DFT results

According to DFT-r2SCAN, NiPtPd8Bi2 [C2/m] has a softest optical mode frequency at q = 0 (negative if unstable) of 66.95 cm⁻¹.

According to MACE-MPA-0 (machine-learned potential), Hf3ZrMo2N6 [P-6m2] has a softest optical mode frequency at q = 0 (negative if unstable) of 56.77 cm⁻¹.

According to SOGGA, PoO2 [Fm-3m] (+1% biaxial strain in the (001) plane) has a softest optical mode frequency at q = 0 (negative if unstable) of 117.5 cm⁻¹.

According to DFT-PBEsol, rhombohedral In₂GaAl₂Sb₅ [R3m] (at 1 GPa) has a softest optical mode frequency at q = 0 (negative if unstable) of 26.42 cm⁻¹.

At the DFT-r2SCAN level, trigonal SrRuTeO₆ [P312] shows a softest optical mode frequency at q = 0 (negative if unstable) of 123.2 cm⁻¹.

At the DFT-r2SCAN level, tetragonal Hf₂GeN₄ [I-42d] (+2.4% uniaxial strain along [001]) shows a softest optical mode frequency at q = 0 (negative if unstable) of 78.07 cm⁻¹, an average ε∞ of 6.810, an orientationally averaged refractive index in the long-wavelength limit of 2.610 and an optical birefringence (extraordinary minus ordinary) of 0.117.

According to DFT-PBEsol, monoclinic ScAg₃As₂O₈ [C2/m] has a softest optical mode frequency at q = 0 (negative if unstable) of -26.50 cm⁻¹.

According to rVV10, Zn3NCl2I [Pm] has a softest optical mode frequency at q = 0 (negative if unstable) of 53.96 cm⁻¹.

According to vdW-DF-cx, orthorhombic silicon ditelluride [Ibam] (-1.5% biaxial strain in the (001) plane) has a softest optical mode frequency at q = 0 (negative if unstable) of 59.83 cm⁻¹.

According to DFT-PBEsol, Sc3S2 [R-3m] (+2.25% shear strain between [11-20] and [0001]) has a softest optical mode frequency at q = 0 (negative if unstable) of 127.9 cm⁻¹.

According to DFT-PBEsol, BaAs2 [P21/m] (on the lattice of CaAs2) has a softest optical mode frequency at q = 0 (negative if unstable) of 86.77 cm⁻¹.

According to DFT-r2SCAN, Co6N [P-31m] has a softest optical mode frequency at q = 0 (negative if unstable) of 153.4 cm⁻¹.

According to r2SCAN+D3(BJ)-ATM, orthorhombic BaSrCdAs₂ [Cmc2₁] has a softest optical mode frequency at q = 0 (negative if unstable) of 62.28 cm⁻¹.

At the PET-OMat-S (machine-learned potential) level, tetragonal Ti₂WNi [P4/mmm] shows a softest optical mode frequency at q = 0 (negative if unstable) of 141.5 cm⁻¹.

According to DFT-PBEsol, Ba2TiFeO6 [Fm-3m] (remark: doubtful) has a softest optical mode frequency at q = 0 (negative if unstable) of 140.6 cm⁻¹.

At the DFT-r2SCAN level, rhombohedral cesium hexafluoroaurate [R-3] (-2% biaxial strain in the (10-10) plane) shows a softest optical mode frequency at q = 0 (negative if unstable) of 63.94 cm⁻¹, an average ε∞ of 2.486 and an orientationally averaged refractive index in the long-wavelength limit of 1.577.

According to DFT-PBEsol, MgAuAs [P63mc] has a softest optical mode frequency at q = 0 (negative if unstable) of 47.05 cm⁻¹.

According to DFT-r2SCAN, rhombohedral Ba₂Pt₂Zn [R-3m] has a softest optical mode frequency at q = 0 (negative if unstable) of 47.69 cm⁻¹.

According to DFT-r2SCAN, rhombohedral WAu₄ [R-3m] has a softest optical mode frequency at q = 0 (negative if unstable) of 27.86 cm⁻¹.

According to Stillinger-Weber (force field), ZnHgS2 [P3m1] (on the lattice of ZnHgSe2) has a softest optical mode frequency at q = 0 (negative if unstable) of 44.38 cm⁻¹.

According to SevenNet-l3i5 (machine-learned potential), tetragonal Cu₂Co₂PtNi [P4/mmm] (-1% biaxial strain in the (001) plane) has a softest optical mode frequency at q = 0 (negative if unstable) of 74.19 cm⁻¹.

According to DFT (LDA), hexagonal cadmium telluride (+1.5% shear strain between [11-20] and [1-100]) has a softest optical mode frequency at q = 0 (negative if unstable) of 24.67 cm⁻¹.

According to DFT-r2SCAN, orthorhombic Hg₂SSe [Pmm2] has a softest optical mode frequency at q = 0 (negative if unstable) of 11.76 cm⁻¹.

At the r2SCAN+D3(BJ) level, rhombohedral Sb₄S₃SeTe₂ [R3m] shows a softest optical mode frequency at q = 0 (negative if unstable) of 13.42 cm⁻¹.